We ran RPBE on diffusion of the Si vacancy along the Σ9 (221)[1-10] symmetric tilt grain boundary in fluorite CoSi2 (remark: not checked against measurements) and found that its migration barrier (along [1-10]) is 1.44 eV, its migration barrier (along [11-4]) is 1.75 eV, its migration barrier in the easiest direction minus the bulk's is -0.21 eV and its migration barrier in the easiest direction minus the bulk's, plus the segregation energy is -1.43 eV.
We ran PBEsol on V_Mo on the Si-terminated C11b MoSi2(101) surface (ideal cut, lowest-energy termination) (remark: the same calculation in r2SCAN missed its lab check on pure metals' adatoms; its lowest form is Si vacancy plus Si on Mo's site; a lower path may exist; may depend on the cell's size; may not be converged with the cell's size; this ideal face wouldn't be stable in equilibrium) and found that its migration barrier (along [010]) is 2.59 eV, its activation energy of diffusion, formation plus migration (along [010], stoichiometric crystal at 300 °C) is 3.44 eV, its migration barrier counted from the lowest metastable state on its path (along [010]) is 2.59 eV, its saddle-point energy relative to the unreconstructed defect (along [010]) is 2.21 eV, its migration barrier (across [010]) is 3.90 eV and its activation energy of diffusion, formation plus migration (across [010], stoichiometric crystal at 300 °C) is 4.75 eV.